## Pr2Ga (Pnma, no. 62)
r2SCAN results
formation enthalpy: -0.46 eV atom⁻¹